First-principles data

With r2SCAN+rVV10, we obtain for cubic ZrIr3(111) grown on tetragonal Sr3SiO5(110) (remark: this method failed a lab check: work of separation) a work of separation of 1.54 J/m^2. Calculations on monoclinic CuNbO3(110) grown on tetragonal SnO2(110) with r2SCAN+rVV10 yield a work of separation of 1.77 J/m^2, a shortest interatomic distance across the interface of 2.07 Å and an interface dipole of -0.0402 eV. With r2SCAN+rVV10, we obtain for I4/mcm CoSn2(100) on P63/mmc MoS2(0001) (remark: this method failed a lab check: work of separation) a work of separation of 0.414 J/m^2. Calculations on hcp Er(10-10) grown on Ruddlesden-Popper Ba2ZrS4(001) with r2SCAN+rVV10 (remark: this method failed a lab check: work of separation) yield a work of separation of 1.36 J/m^2. With r2SCAN+rVV10, we obtain for Td-WTe2(001) grown on cubic BeSe(110) (remark: this method failed a lab check: work of separation) a work of separation of 0.206 J/m^2. Calculations on fcc Al(111) grown on rhombohedral ZnCO3(10-14) with r2SCAN+rVV10 (remark: this method failed a lab check: work of separation) yield a work of separation of 0.395 J/m^2. With r2SCAN+rVV10, we obtain for cubic ZnGa2O4(110) grown on cubic GaAs(110) a work of separation of 1.19 J/m^2, a shortest interatomic distance across the interface of 1.94 Å and an interface dipole of 0.139 eV. Calculations on I4/mmm Rb2HgO2(001) on P42/mnm TiO2(100) with r2SCAN+rVV10 yield a work of separation of 0.338 J/m^2, a shortest interatomic distance across the interface of 2.87 Å and an interface dipole of -2.60 eV. With r2SCAN+rVV10, we obtain for TiSi2-type RuAl2(001) grown on trigonal CaO2H2(0001) a work of separation of 0.341 J/m^2, a shortest interatomic distance across the interface of 2.37 Å and an interface dipole of 0.891 eV. With r2SCAN+rVV10, we obtain for B2 ErMg(110) grown on tetragonal Cu2ZnGeS4(103), fit 3 (remark: this method failed a lab check: work of separation) a work of separation of 2.66 J/m^2. Calculations on I4/mcm Cr5B3(112) on Fm-3m TiN(100) with r2SCAN+rVV10 yield a work of separation of 3.25 J/m^2, a shortest interatomic distance across the interface of 1.85 Å and an interfacial contact potential of 1.18 eV. Calculations on monoclinic LaVO4(011) grown on tetragonal CuInS2(101) with r2SCAN+rVV10 yield a work of separation of 0.547 J/m^2, a shortest interatomic distance across the interface of 2.21 Å and an interface dipole of -1.27 eV.